Simulation summary

LDA gives O-deficient, Al-doped monoclinic Hf$_{0.75}$Zr$_{0.25}$O$_{2}$ (P21/c), 12.5% of cation sites holding Al and 3.12% of O sites empty for charge neutrality (zero pressure, one Hf$_{21}$Zr$_{7}$Al$_{4}$O$_{62}$ SQS) a mean static dielectric constant at fixed strain of 17.3, a smallest principal static relative permittivity, strain-clamped of 14.6, an intermediate principal static dielectric constant at constant strain of 17.8 and a greatest principal value of the static relative permittivity tensor at zero strain change of 19.4. PBEsol + Boltzmann transport with a constant relaxation time predicts that hexagonal AsTi [#194] (r2SCAN-optimized geometry) (remark: the same calculation in r2SCAN missed its lab check on Hall coefficients for a constant mean free path) has an ordinary R$_{H}$ (B ∥ a, B → 0, 295 K) of -1.15 ×10⁻¹⁰ m³/C, an ordinary weak-field Hall coefficient at 295 K with the field along the c axis (negative for electron-like carriers) of -2.92 ×10⁻¹⁰ m³/C and an orientationally averaged weak-field ordinary Hall coefficient at 295 K of -1.74 ×10⁻¹⁰ m³/C. ωB97M-V//ωB97X-D3(BJ) predicts that the gas-phase dissociation Hf(SMe)4⁺ → Hf(SMe)3 + SMe⁺ (remark: not checked against measurements) has an energy change on dissociation at 0 K of 4.94 eV. PBEsol + defect scattering theory gives silicon-site aluminum in orthorhombic Si$_{2}$Ti [#70] (a < b < c) (remark: not checked against measurements) an isotropic average of the dilute-limit defect resistivity per at.% of 2.74 μΩ cm per at.%.